Computed values

| Formula | Space group | Method | Calculated VBM–CBM gap [eV] |
|---|---|---|---|
| SrCuSe2 | Cmcm | HSE06 | 0.00 |